First-principles data

gold (Au) (Fm-3m), C_i center, in 1 bar CH4 + 1 bar H2, provided no compound precipitates
functional: DFT (r2SCAN)
remark: this method missed its lab check on heats of solution
common logarithm of the equilibrium C-to-host atom ratio in solid solution at 100 °C: -65.2
common logarithm of the equilibrium C-to-host atom ratio in solid solution at 400 °C: -33.7
common logarithm of the equilibrium C-to-host atom ratio in solid solution at 800 °C: -18.8